Calculated properties

Calculations on SrGeF6 in Fm-3m with DD-r2SCANH+SOC yield a computed band gap of 13.46 eV. With DFT-HSE06, we obtain for Ag1 Pb1 Sc1 in F-43m a computed band gap of 0.00 eV. With DFT-r2SCAN, we obtain for wolframite-type ScTaO4 in P2/c (-2% [010] uniaxial strain) a computed band gap of 4.63 eV. Calculations on Mo1 N3 Ta2 in R32 with r2SCAN+SOC yield a computed band gap of 0.00 eV. Calculations on In1 O4 Ta1 in F-43m with OFR2 yield a computed band gap of 4.21 eV. With PBEsol+SOC, we obtain for S1 Si1 Te1 in R-3m a computed band gap of 0.00 eV. Calculations on Ga1 In2 P3 in P3m1 ((0001) biaxial strain, ε = -2.25%) with DFT-r2SCAN yield a computed band gap of 1.06 eV. With DFT-HSE06, we obtain for Mg2 Nb1 Pd3 in P4/mmm ((100) biaxial strain, ε = +2%) a computed band gap of 0.00 eV. Calculations on Cs2HfSe3 in Cmcm with DD-r2SCANH yield a computed band gap of 3.34 eV. Calculations on ordered In0.2Ga0.2Al0.6P in R3m with DD-RSH-CAM yield a computed band gap of 1.91 eV. Calculations on As1 Ba1 Fe2 P1 in Fmm2 with HISS+SOC yield a computed band gap of 0.00 eV. Calculations on Ga2PSb in Pmc21 with r2SCAN0 yield a computed band gap of 1.71 eV. Calculations on B1 In4 P3 Sb2 in Cm with DFT-r2SCAN yield a computed band gap of 0.26 eV. When Ta2N (phase not stated) is measured, the band gap is 0 eV (metallic, no gap). Calculations on hexagonal Ta2N in P-31m with LAK yield a computed band gap of 0.00 eV. With r2SCAN+SOC, we obtain for ordered NaIn0.5Al0.5Se0.5S1.5 in P1 a computed band gap of 3.03 eV. Calculations on Ag2 Hg1 S2 Se2 Sn1 in C2 with r2SCANh yield a computed band gap of 0.63 eV.